DFT results

monoclinic HfO2, Sc-on-Hf substitution adjacent to a Ti-on-Hf substitution, charge 0, spin 1/2, about C1 symmetry, nucleus: Ti with 7 O at 1.82 to 2.36 Å, part of the defect, 4.23 Å from the atom with the most spin | HSE (remark: a lower, rearranged state exists) | spin density integrated over the atom's Voronoi cell -0.001 electrons | atomic d spin population ρd (PAW sphere) -0.001 electrons
N-decorated O vacancy near the interface of amorphous SiO2 on amorphous InGaZnO4, 3.3 Å into the amorphous InGaZnO4 from interface 1 | HSE (remark: one site in one model; the passivant doesn't stay bonded at the defect) | intrinsic atomic orbital (IAO) partial charge of N in charge state +4 0.13 e
Al(CH3CH(CH2)CH3)(Me-amd) adsorbed on Al/Cu-terminated θ-CuAl2(101), Me-amd: N,N'-dimethylacetamidinate | RPBE//rev-vdW-DF2 (remark: the same calculation in rev-vdW-DF2 missed its lab check) | reaction energy to form it from solid aluminum and gaseous CH4, NH3 and H2 7.51 eV
α-cristobalite SiO2(101) with a single-silanol density of 4.9 nm⁻², loss peak (mostly the O-H stretch of weakly hydrogen-bonded OH bonded to Si) in the infrared difference spectrum (after less before, reacting groups only, field normal to the surface, 20 cm-1 line width) of the step Ga-O-H* + HfCl4 → Ga-O-HfCl3* + HCl (earlier: GaMe3 binds at O-H and loses Me as CH4, then H2O replaces the grafted group's Me with OH, releasing CH4 (twice)), 1.6 nm² cell | r2SCAN+rVV10 (remark: such values missed their lab check in r2SCAN+rVV10; the product may have lower forms) | ω_harm 3770 cm⁻¹